First-principles data

B8 BaO, -2.4% uniaxial strain along [1-100]
functional: r²SCAN+D4
remark: doubtful
mean electron mass: 0.54 electron masses
measured: unstrained BaO (phase not stated): electron mass = 0.59 m_e (600 K, Hall mobility)

MgZn4O5 (C2/m), -0.5% biaxial strain in the (001) plane
functional: DFT (PBEsol)
mean electron mass: 0.22 electron masses

NaAgB$_2$Se$_4$ (I422)
functional: PBE+D3(BJ)
mean electron mass: 0.16 electron masses

Cu$_2$CdSiSe$_4$ (I-4)
functional: DFT (PBEsol)
mean electron mass: 0.06 electron masses

MgPbO2 (P4mm)
functional: SCAN
mean electron mass: 0.39 electron masses

beta-quartz GeO$_2$ (P6$_2$22), at 8 GPa
functional: DFT (PBEsol)
mean electron mass: 0.42 electron masses

tetragonal LiH$_2$N, +2.25% shear strain between [001] and [110]
functional: DFT-LDA
mean electron mass: 0.54 electron masses

ScGa2AlO6 (Cm), at 10 GPa
functional: DFT (PBE)
mean electron mass: 0.35 electron masses

LuNaSSe (I4$_1$md), +1.5% uniaxial strain along [110]
functional: r²SCAN+D3(BJ)-ATM
mean electron mass: 0.37 electron masses

ordered In$_{0.75}$Ga$_{0.25}$P (P-43m), -3% biaxial strain in the (001) plane, other dimensions held
functional: GLLB-SC
remark: doubtful
mean electron mass: 0.22 electron masses

MgZnSn$_2$O$_6$ (R3)
functional: DFT (r2SCAN)
mean electron mass: 0.27 electron masses

SrMgCl$_4$ (Cmc2$_1$)
functional: PBEsol+D3(BJ)
mean electron mass: 0.37 electron masses

HgSO$_4$ (F-43m)
functional: DFT (r2SCAN)
mean electron mass: 0.46 electron masses

YGa$_2$InN$_4$ (I-4m2)
functional: DFT (PBEsol)
remark: doubtful: the gap is so narrow that the bands may be inverted
mean electron mass: 0.06 electron masses

Cd$_2$Zn$_2$S$_3$Se (P3m1)
functional: DFT (PBE)
mean electron mass: 0.12 electron masses

In$_2$GaAlO$_6$ (P-6m2), +0.8% uniaxial strain along [0001]
functional: SCAN
mean electron mass: 0.24 electron masses

SnGeSi2O8 (P3), at 4 GPa
functional: PBEsol+D3(BJ)
mean electron mass: 0.68 electron masses

ZrBr$_4$ (P2/c)
functional: DFT-LDA
mean electron mass: 2.10 electron masses

BaCaMgTeO6 (F-43m)
functional: PBE+D3(BJ)
mean electron mass: 0.33 electron masses

SnS$_2$, free-standing 2D crystal
functional: DFT (PBEsol)
mean electron mass: 0.37 electron masses

Sc2InGaO6 (R3)
functional: DFT (PBEsol)
mean electron mass: 0.42 electron masses

Mn$_2$P$_2$O$_7$ (P2$_1$/c), +1.6% biaxial strain in the (001) plane, other dimensions held
functional: DFT-LDA
remark: not the ground state
mean electron mass: 2.91 electron masses

ordered HfSe$_{1.5}$S$_{0.5}$, free-standing 2D crystal
functional: DFT (PBEsol)
mean electron mass: 0.31 electron masses

MgTiO$_3$ (P4mm)
functional: DFT (PBEsol)
remark: doubtful
mean electron mass: 1.02 electron masses